DFT results

hybrid DFT (HSE06) predicts that K on In's site in InAlP2 in P-4m2 has a distance between K and its nearest neighbor P in the +1 charge state of 2.92 Å, a displacement of K from the lattice site in charge state +1 of 0.97 Å, a distance between K and its nearest neighbor P in the 0 charge state of 2.85 Å, a displacement of K from the lattice site in charge state 0 of 0.97 Å, a distance between K and its nearest neighbor P in the -1 charge state of 2.80 Å and a displacement of K from the lattice site in charge state -1 of 0.54 Å.